First-principles data

- AlAuCl6K2 (space group C2): r2SCAN+rVV10 DOS effective mass md* of the conduction band 0.96 m₀, effective conduction band density of states (300 K) 2.4e+19 cm⁻³, ΔE to next CB 1.08 eV, effective mass of a hole (m*h) 6.0 m₀, valence band DOS mass 12 m₀, effective DOS Nv (T = 300 K) 1e+21 cm⁻³
- Br2Sn2Te (space group R-3m): r2SCAN+rVV10 DOS effective mass md* of the conduction band 0.36 m₀, effective conduction band density of states (300 K) 5.5e+18 cm⁻³, ΔE to next CB 0.58 eV, effective mass of a hole (m*h) 0.59 m₀, valence band DOS mass 0.56 m₀, effective DOS Nv (T = 300 K) 1.1e+19 cm⁻³
- AlO8RbTi3 (space group Cm): r2SCAN DOS effective mass md* of the conduction band 5.5 m₀, effective conduction band density of states (300 K) 3.2e+20 cm⁻³, ΔE to next CB 0.06 eV, effective mass of a hole (m*h) 2.1 m₀, valence band DOS mass 3.1 m₀, effective DOS Nv (T = 300 K) 1.3e+20 cm⁻³
- CuInCr4S8 (space group F-43m): r2SCAN DOS effective mass md* of the conduction band 1.1 m₀, effective conduction band density of states (300 K) 2.9e+19 cm⁻³, CB1–CB2 separation within the CBM spin channel 0.20 eV, effective mass of a hole (m*h) 2.8 m₀, valence band DOS mass 5.8 m₀, effective DOS Nv (T = 300 K) 3.5e+20 cm⁻³
- ordered Cs2Ge0.5Si0.5S3 (space group Cm): r2SCAN+rVV10 DOS effective mass md* of the conduction band 3.1 m₀, effective conduction band density of states (300 K) 1.4e+20 cm⁻³, ΔE to next CB 0.67 eV, effective mass of a hole (m*h) 7.3 m₀, valence band DOS mass 8.0 m₀, effective DOS Nv (T = 300 K) 5.7e+20 cm⁻³
- Ba2H7O7Tl (space group C2/c): r2SCAN DOS effective mass md* of the conduction band 0.53 m₀, effective conduction band density of states (300 K) 9.8e+18 cm⁻³, ΔE to next CB 1.02 eV, effective mass of a hole (m*h) 6.4 m₀, valence band DOS mass 6.8 m₀, effective DOS Nv (T = 300 K) 4.5e+20 cm⁻³
- Li4PdIrO6 (space group C2): r2SCAN DOS effective mass md* of the conduction band 7.3 m₀, effective conduction band density of states (300 K) 4.9e+20 cm⁻³, CB1–CB2 separation within the CBM spin channel 0.68 eV, energy distance to the bottom of the conduction band of opposite spin 0.67 eV, effective mass of a hole (m*h) 4.0 m₀, valence band DOS mass 5.4 m₀
- As4Ca2NpTh (space group P2/m): r2SCAN+rVV10 DOS effective mass md* of the conduction band 5.9 m₀, effective conduction band density of states (300 K) 3.6e+20 cm⁻³, CB1–CB2 separation within the CBM spin channel 0.00 eV, effective mass of a hole (m*h) 0.65 m₀, valence band DOS mass 0.71 m₀, effective DOS Nv (T = 300 K) 1.5e+19 cm⁻³
- LiFe2F6 (space group P42nm): r2SCAN+U DOS effective mass md* of the conduction band 43 m₀, effective conduction band density of states (300 K) 7e+21 cm⁻³, CB1–CB2 separation within the CBM spin channel 0.04 eV, valence band DOS mass 30 m₀, effective DOS Nv (T = 300 K) 4e+21 cm⁻³, energy separation to the next valence band of the same spin 1.85 eV
- NaBaPO4 (space group P3m1): r2SCAN DOS effective mass md* of the conduction band 0.51 m₀, effective conduction band density of states (300 K) 9e+18 cm⁻³, ΔE to next CB 1.11 eV, effective mass of a hole (m*h) 3.0 m₀, valence band DOS mass 4.8 m₀, effective DOS Nv (T = 300 K) 2.7e+20 cm⁻³
- LiN3 (space group C2/m): r2SCAN DOS effective mass md* of the conduction band 2.2 m₀, effective conduction band density of states (300 K) 8.2e+19 cm⁻³, ΔE to next CB 1.48 eV, effective mass of a hole (m*h) 2.0 m₀, valence band DOS mass 3.6 m₀, effective DOS Nv (T = 300 K) 1.7e+20 cm⁻³
- CuSnTe3Y (space group Pnma): r2SCAN+rVV10 DOS effective mass md* of the conduction band 1.3 m₀, effective conduction band density of states (300 K) 3.6e+19 cm⁻³, ΔE to next CB 0.00 eV, effective mass of a hole (m*h) 0.59 m₀, valence band DOS mass 1.8 m₀, effective DOS Nv (T = 300 K) 5.8e+19 cm⁻³